## Sr₃SeF₃ in R3̄, #148, neutral F-site vacancy, 28-atom cell
HSE06 results
mean outward displacement of first-shell atoms from the defect site: 0.070 Å
displacement d_max of the most displaced host atom: 0.113 Å

## In2CuAu3Sn3 in P3m1, neutral Au-on-In antisite (4-fold site), 36-atom cell
r2SCAN results
mean outward displacement of first-shell atoms from the defect site: 0.035 Å
displacement d_max of the most displaced host atom: 0.128 Å

## RhAg₂In in P4/mmm, #123, neutral Rh-site vacancy, 32-atom cell
r2SCAN results
mean outward displacement of first-shell atoms from the defect site: 0.002 Å
displacement d_max of the most displaced host atom: 0.072 Å

## CuCd₆InO₈ in P4̄2m, #111, neutral Cd-site vacancy (site 3 of 3), 32-atom cell
r2SCAN results
mean outward displacement of first-shell atoms from the defect site: 0.197 Å
displacement d_max of the most displaced host atom: 0.200 Å

## Pd₇GaAs₂ in I4/mmm, #139, neutral As-site vacancy, 30-atom cell
r2SCAN results
mean outward displacement of first-shell atoms from the defect site: -0.043 Å
displacement d_max of the most displaced host atom: 0.120 Å

## ordered Sn₀.₈Ge₀.₂S₀.₉Se₀.₁ in P1, #1, neutral antisite S on the Sn sublattice (site 5 of 8), 40-atom cell
PBEsol results
mean outward displacement of first-shell atoms from the defect site: 0.018 Å
displacement d_max of the most displaced host atom: 0.329 Å

## LiFeTi₂O₆ in R3, #146, neutral O-site vacancy (site 1 of 2), 40-atom cell
r2SCAN results
remark: not the ground state
mean outward displacement of first-shell atoms from the defect site: 0.191 Å
displacement d_max of the most displaced host atom: 0.384 Å

## Sc2TaRh9 in P4/mmm, neutral Sc vacancy, 48-atom cell
r2SCAN results
mean outward displacement of first-shell atoms from the defect site: -0.090 Å
displacement d_max of the most displaced host atom: 0.116 Å